Calculations on the decomposition of adsorbed Al(acac)Cl to adsorbed Al(acac) and an adsorbed chlorine atom on the Al/Sc-terminated (111) surface of Al3Sc (acac: acetylacetonate) with rev-vdW-DF2 (remark: an earlier saddle may be higher) yield a Al-Cl distance in the transition state (breaking bond) of 3.21 Å, a magnitude of the transition state's imaginary frequency (rigid slab) of 40 cm-1, a net Bader charge on the adsorbate in the transition state of -0.92 e and a zero-point correction to the forward barrier of -0.02 eV.
Calculations on thermal ALD of Ru on Ru(0001) from Ru(CH3)Cp(CO)2, then H2O (doses: 10 Pa for 2 s then 100 Pa for 10 s, with 5 s purges) with a mean-field microkinetic model on rev-vdW-DF2 (worse than guessing on published processes) (remark: this model missed its lab check; the model has no sink for the precursor's carbon, so any that stays limits growth; no sign that the precursor is stable; rests on which adsorbates are assumed to crowd each other; the precursor may go on decomposing, so the real window may end far lower; the film may be impure) yield a highest temperature of the ALD window (scanned from 50 to 400 °C) of 400 °C.
Calculations on the point defect Ni_Pb in macedonite (lead(II) titanate) with r2SCAN with HSE06 band edges (remark: less sure for a partly filled d or f shell; the host's gap is unsure; this method missed its lab check) yield a transition level above valence band (0/-1) of 2.18 eV and a transition level below conduction band (0/-1) of 0.88 eV.
With HSE06 on r2SCAN+rVV10 geometries, we obtain for a free-standing (001) film of 6 cation layers cut from tetragonal (P42/nmc) ZrO2 (indexed on a 3.6 × 3.6 × 5.2 Å cell, at +1.5% biaxial strain, bare) (remark: not checked against measurements; it may have no barrier to the lower form; only metastable) a surface energy (mean of both faces, relative to the equally strained crystal) of 1.18 J/m2, an energy relative to the bulk monoclinic (P21/c) phase without strain of 457.0 meV per cation and a magnitude of the difference between its faces' vacuum levels of 0.00 eV.
Calculations on a freestanding (011)-oriented Hf0.5Zr0.5O2 thin film 6 cation layers thick, cut from the ferroelectric orthorhombic Pca2_1 phase ([001] polar axis, Hf and Zr on alternating atomic planes, adsorption of 3 H2O per face plus transfer of 1 H⁺ from the positive to the negative face in each 37 Å² cell) with r2SCAN+rVV10 (remark: not checked against measurements) yield a polar displacement in the film's middle as a share of the bulk's (along the bulk's direction) of 107 %, a polar displacement of the cations relative to the anions in the film's middle (in-plane magnitude) of 0.208 Å and a polar displacement of the cations relative to the anions in the film's middle (toward the positive face) of 0.227 Å.
With LAK on r2SCAN geometries, we obtain for an O atom (neighbours Ga at 1.86 Å (which has 3 O), Ga at 1.96 Å (5 O), Ga at 2.05 Å (6 O), Ga at 2.19 Å (5 O); 2.83 Å from the defect) at an O vacancy (charge +1; the missing O was bonded to 3 Ga; nearest metals Ga at 1.8 Å, Ga at 2.0 Å, Ga at 2.3 Å, Ga at 3.2 Å and Ga at 3.7 Å) in amorphous ternary oxide containing gallium and zinc in a mole ratio of 5 to 1 (remark: a learned potential made the glass; this form is never the stable one in HSE06) a net s spin on the atom (in its PAW sphere) of 0.007 electrons and a net p spin on the atom (in its PAW sphere) of 0.049 electrons.
With DD-PBE0 on HSE06 geometries, we obtain for Zn on Ga's site in InGaZnO4 in P2/m (Ga and Zn ordered in rows, charge +1, spin 1, about Cs symmetry, nucleus: Ga with 5 O at 1.85 to 2.15 Å, 1.93 Å from the atom with the most spin, mean of 2 alike) a net spin on the atom (in its Voronoi cell) of -0.010 electrons.
Calculations on the gas-phase reaction WCl5 + SiH3NHSiH3 → W(N(SiH3)2)Cl4 + HCl (second reactant: a molecular model of an imide bridge; surface modeled: silicon nitride) with transition-state theory with Eckart tunneling on PW6B95-D3(BJ)//ωB97X-D3(BJ) (ωB97X-V for some structures) (remark: not checked against measurements; strong spin-orbit coupling is left out) yield a log10 of the rate constant in cm³ molecule⁻¹ s⁻¹ (100 °C, high-pressure limit) of -19.2, a log10 of the rate constant in cm³ molecule⁻¹ s⁻¹ (200 °C, high-pressure limit) of -18.4, a log10 of the rate constant in cm³ molecule⁻¹ s⁻¹ (300 °C, high-pressure limit) of -17.9 and a log10 of the rate constant in cm³ molecule⁻¹ s⁻¹ (400 °C, high-pressure limit) of -17.4.